methylated amorphous SiO₂ as a model for SiOCH, with 2.8 Si–CH₃ nm⁻² and 1.4 OH nm⁻², Si2H6 adsorbed, 1.45 nm² cell by transition-state theory on rev-vdW-DF2//r2SCAN+rVV10 (remark: not checked against measurements; one patch of a glass that a learned potential made; the slab may have a lower form) -> molecular desorption activation energy from the local Arrhenius slope at 250 °C 0.31 eV, log10 of the rate constant for non-dissociative desorption in s⁻¹ at 150 °C 11.5, log10 of the rate constant for non-dissociative desorption in s⁻¹ at 250 °C 12.2, log10 of the rate constant for non-dissociative desorption in s⁻¹ at 350 °C 12.7, log10 of the rate constant for non-dissociative desorption in s⁻¹ at 450 °C 13.0
bare Ru(0001), MoO2Br2 adsorbed, 1.01 nm² cell by transition-state theory on r2SCAN+rVV10 (remark: the adsorbed molecule has a nearly broken bond) -> molecular desorption activation energy from the local Arrhenius slope at 250 °C 4.19 eV, log10 of the prefactor of molecular desorption in s⁻¹ at 250 °C 18.1, log10 of the rate constant for non-dissociative desorption in s⁻¹ at 150 °C -31.8, log10 of the rate constant for non-dissociative desorption in s⁻¹ at 250 °C -22.3, log10 of the rate constant for non-dissociative desorption in s⁻¹ at 350 °C -15.8, log10 of the rate constant for non-dissociative desorption in s⁻¹ at 450 °C -11.2